WC predicts that Li2SrSnSe4 (space group I-42m) has a formation energy per atom of -1.21 eV atom⁻¹.

optPBE-vdW gives rhombohedral LuAlH6 (space group R-3m) a calculated bandgap of 2.18 eV.

LAK gives cubic NaSrHfNbO6 (space group F-43m) (+3% biaxial strain in the (001) plane) an energy relative to the unstrained structure of 28.33 meV/atom and an average in-plane normal stress (+ tensile, − compressive) of 10.74 GPa.

PET-OMat-S+D3(BJ) (machine-learned potential) predicts that tetragonal RuO4 (space group I-42m) has an incompressibility of 12 GPa.

DFT (PBEsol) predicts that Ag4C4N4Te3S (space group Pm) (+1.5% biaxial strain in the (001) plane) has a calculated min. direct gap of 1.538 eV.

MACE-MPA-0 (machine-learned potential) predicts that hexagonal HfMo6P4 (space group P-6m2) (at 3 GPa) has a cell volume per atom of 14.3 Å3/atom.

optB86b-vdW predicts that hexagonal Y3RuSn3Ge2 (space group P-62m) has a N(E) within ~0.2 eV of EF of 0.548 states/eV per atom.

DFT (PBEsol) gives V2AlB2 (space group Cmmm) a formation energy per atom of -0.63 eV atom⁻¹.

r2SCAN meta-GGA gives hexagonal MoIr7 (space group P-6m2) (on the lattice of MoCo7) (remark: doubtful) a N(E) within ~0.2 eV of EF of 0.674 states/eV per atom.

HSE06+D3(BJ) predicts that monoclinic C4H21NO6 (space group P2_1/m) has a calculated min. direct gap of 6.232 eV.

PET-OMat-S (machine-learned potential) predicts that rhombohedral BSiAsN4 (space group R3) has an incompressibility of 179 GPa.

DFT (PBEsol) gives trigonal Co3Zn2Sn (space group P-3m1) an a-axis lattice constant of 4.114 Å, a cell length c of 5.071 Å, a mass per unit volume of 9.525 g/cc and a mean NN distance of 2.464 Å.

MACE-MPA-0 (machine-learned potential) predicts that monoclinic GaBiO2 (space group C2/m) has a formation energy per atom of -1.43 eV atom⁻¹.

DFT (PBEsol) gives monoclinic ordered In0.75Al0.25As (space group Pm) (P1 order with 42% unlike pairs) (remark: doubtful: the gap is so narrow that the bands may be crossed or inverted) a calculated bandgap of 0.10 eV.

LAK predicts that rhombohedral PbTiO3 (space group R-3c) has a median optical transition energy E_med of 5.869 eV.

MACE-MPA-0 (machine-learned potential) predicts that IrCo5Ni4 (space group P3m1) (at 2.5 GPa) has a cell volume per atom of 11.4 Å3/atom.

AM05 predicts that tetragonal ordered InSb2O4Br0.5Cl0.5 (space group I4/mmm) has a cell volume per atom of 15.5 Å3/atom.

WC gives NaLiZnS2 (space group P3m1) (-0.75% biaxial strain in the (0001) plane) a me* of 0.20 mₑ.

MACE-MPA-0 (machine-learned potential) gives tetragonal MgScRhPt (space group P4/nmm) a cell volume per atom of 16.2 Å3/atom.

DFT (PBEsol) gives triclinic Ag2HgGeSe2Te2 (space group P1) (P1 order with 50% unlike pairs) a mass per unit volume of 6.487 g/cc, a mean NN distance of 2.544 Å, an a-axis lattice constant of 7.376 Å, a lattice constant b of 7.429 Å and a cell length c of 8.851 Å.

PBEsol+DMFT predicts that Mn2GeSe4 (space group I-42m) has a calculated bandgap of 1.10 eV.

BEEF-vdW gives cubic H8N2ClF (space group F-43m) (at 2.5 GPa) a me* of 0.47 mₑ.

vdW-DF predicts that monoclinic VSn2S4Se2 (space group C2/m) (remark: doubtful: it includes the strain energy of another functional's geometry) has a formation energy per atom of -0.58 eV atom⁻¹.

HSE06 hybrid DFT gives monoclinic LaAu2GaO4 (space group C2/m) a mass per unit volume of 8.846 g/cc, a mean NN distance of 2.024 Å, an a-axis lattice constant of 12.11 Å, a lattice constant b of 3.471 Å, a cell length c of 6.017 Å and an interaxial angle β in the conventional cell of 98.24 deg.

HSE06 hybrid DFT predicts that FeCo3Ni (space group Pmm2) (on the lattice of IrCo3Ni) (remark: doubtful: the cells may be in different spin or electronic states, so their differences needn't come from the stated change) has a net magnetization of 0.67 μB per atom.

r2SCAN meta-GGA predicts that trigonal Ni2In3 (space group P-3m1) (+1.2% uniaxial strain along [0001]) (remark: doubtful) has an energy relative to the unstrained structure of 1.247 meV/atom.

mBEEF gives BaSrTa2O6 (space group P4/mmm) a formation energy per atom of -3.06 eV atom⁻¹.

r2SCAN-L predicts that tetragonal FeIr2Al4 (space group I4/mmm) (on the lattice of FeCo2Al4) has a net magnetization of 0.00 μB per atom.

N12 gives rhombohedral ordered Ga0.75Al0.25As0.75Sb0.25 (space group R3m) (-2.4% biaxial strain in the (0001) plane) an energy relative to the unstrained structure of 14.65 meV/atom and an average in-plane normal stress (+ tensile, − compressive) of -3.920 GPa.

MS2 gives tetragonal Cu2HgTiS4 (space group I-42m) (+0.75% uniaxial strain along [100]) a calculated bandgap of 0.47 eV.

DFT-LDA predicts that C18H10F3NO6S4 (space group P-1) (at 3 GPa) (remark: doubtful) has a mh* (harmonic average over directions) of 2.217 mₑ.

rev-vdW-DF2 predicts that monoclinic GeBi4S7 (space group Cm) has a mh* (harmonic average over directions) of 0.521 mₑ.